* rhombohedral Ga2Ge5Ni4 in R3m: r²SCAN volume per atom 14.6 Å³ per atom
* cubic HfRuSb in F-43m, (111) surface: r²SCAN surface energy γ 1.49 J/m2
* triclinic Ni5O12Ta3 in P1: r²SCAN volume per atom 10.7 Å³ per atom
* monoclinic yttrium disulfide in P2_1/c: r²SCAN volumetric mass density 4.19 g/cm^3, energy of cohesion 5.33 eV/atom [measured: YS2 (phase not stated): density = 4.35 g/cm³ (x-ray)]
* rhombohedral KO3Zr4 in R-3m: r²SCAN volumetric mass density 5.75 g/cm^3, energy relative to competing phases 129 meV per atom, energy of cohesion 6.08 eV/atom, density of states at the Fermi level 0.22 per eV per atom
* monoclinic BeLiMgScSe5Zn in Pc: r²SCAN net spin moment 0.00 μ_B/atom
* hexagonal C6HfMo3ScV in P-6c2: r²SCAN bulk modulus 295 GPa
* tetragonal Be4PoTe3 in I-42m: r2SCAN+rVV10 shear modulus 41 GPa, modulus of elasticity in tension 99 GPa
* monoclinic PdRuSbTe3 in P2_1: r2SCAN+rVV10 volume per atom 23.0 Å³ per atom
* Mg8FeMo15O32 in R-3m: r2SCAN+U volume per atom 12.0 Å³ per atom
* Ti3W4C7 in P63/mmc: r²SCAN bulk modulus 343 GPa
* monoclinic Cs2Ir5O10 in P2_1/m: r²SCAN heat of formation -0.99 eV/atom
* rhombohedral Re5WZr3 in R-3m, (11-29) surface: r²SCAN surface energy γ 3.02 J/m2
* rhombohedral As7Ga13P7Sb in R3: HSE theoretical band gap including spin-orbit coupling 0.63 eV, volumetric mass density 4.72 g/cm^3, energy relative to competing phases 90 meV per atom
* orthorhombic AgBi2O6P in Pna2_1: r2SCAN+rVV10 net spin moment 0.00 μ_B/atom
* Hf7Ti2Ge2N8 in P-6m2: r²SCAN volumetric mass density 11.33 g/cm^3, energy relative to competing phases 49 meV per atom, energy of cohesion 6.91 eV/atom, density of states at the Fermi level 0.26 per eV per atom
* rhombohedral Ca7Mg2Se5Te4 in R-3m: r²SCAN heat of formation -1.82 eV/atom
* triclinic La3NTe3 in P-1: r2SCAN+rVV10 volumetric mass density 6.18 g/cm^3, energy of cohesion 5.45 eV/atom
* tetragonal iron monoaluminide in P4/mmm: r²SCAN r.m.s. velocity on the Fermi surface 4.65 10⁵ m/s, a-axis plasma frequency 4.58 eV, ħω_p,b 4.58 eV, ωp,c 5.01 eV
* orthorhombic AlSi5Zr3 in Cmcm: r²SCAN theoretical energy band gap 0.00 eV
* tetragonal Al2Ni5Pd in P4/mmm: r²SCAN bulk modulus 198 GPa
* cubic europous fluoride in Fm-3m: r²SCAN (remark: the magnetic order is undecided) site magnetic moment (max.) 6.78 μ_B, μ0M 1.67 T, energy gain of the FM state over the most stable alternative spin configuration 1 meV per magnetic atom
* Pb2U3O11 in Cm: r²SCAN volume per atom 16.2 Å³ per atom
* wurtzite gallium monoarsenide in P6_3mc: r²SCAN volumetric mass density 5.28 g/cm^3, energy of cohesion 3.30 eV/atom [measured: GaAs (cubic, F-43m): density = 5307 kg/m³ (single crystal); GaAs (zincblende, F-43m): cohesive energy = 3.3 eV per atom]
* rhombohedral GeSc2Te in R-3m, (10-14) surface, slab: large: learned potential, on a structure that it relaxed and DFT didn't MLIP adsorption energy of O (MLIP-relaxed structure, no DFT relaxation) -0.92 eV
* orthorhombic aluminium molybdate: derived from the study of a defect (r2SCAN, against HSE06's band edges), and from the study of self-trapping (r2SCAN, with the carrier's self-interaction removed) ΔE for replacing h⁺ with H⁺ -1.75 eV
* orthorhombic FGaO2Rb2 in Pna2_1: r²SCAN volumetric mass density 4.10 g/cm^3, energy relative to competing phases 127 meV per atom, energy of cohesion 3.99 eV/atom
* tetragonal cobalt disilicide in P4/mmm: r²SCAN heat of formation -0.24 eV/atom [measured: CoSi2 (Fm-3m): formation enthalpy = -24.6 kcal/mol (298 K)]
* trigonal Cu6H2NiOs7Ru2Zn2 in P3m1: r²SCAN shear modulus 113 GPa, modulus of elasticity in tension 290 GPa
* monoclinic LaO6ScSrTi in Pc: r2SCAN+U shear modulus 93 GPa, modulus of elasticity in tension 236 GPa
* rhombohedral Ag8Ba2Cd6Pt3 in R-3m, (10-11) surface: r²SCAN vacuum work function 3.39 eV
* trigonal CPdTa2 in P-3m1, (0001) surface: r²SCAN surface energy γ 1.14 J/m2